Simulation summary

Crystal & Space group & Functional & Result \\
\hline
Y$_{2}$Ti$_{3}$Sn$_{4}$ intermetallic & Pnma, No. 62 & DFT-r2SCAN & heat of formation -0.63 eV per atom \\
CaCu$_{3}$Mn$_{2}$Ru$_{2}$O$_{12}$ & C2/m, No. 12 & r2SCAN+U & Ca-3d N(E$_{F}$) per eV per Ca atom 0.008; Cu-3d N(E$_{F}$) per eV per Cu atom 0.018; Mn-3d N(E$_{F}$) per eV per Mn atom 0.42; Ru-4d N(E$_{F}$) per eV per Ru atom 0.38; O-2p N(E$_{F}$) per eV per O atom 0.087 \\